Computed values

| Crystal | System | Theory | Remark | Distance from Tl to its nearest atom [Å] |
|---|---|---|---|---|
| an extra Tl atom in organosilicate glass (SiCOH) with CH2 as a quarter of its bridges | charge 0, mean over cells' lowest sites | r²SCAN | this method missed its lab check; the glass is a bond-switching model | 3.02 |
| interstitial Tl in organosilicate glass (SiCOH) with a CH3/Si ratio of 2/3 | total cell charge 0, mean over cells of the lowest-energy site | r²SCAN | this method missed its lab check; the glass is a bond-switching model | 2.94 |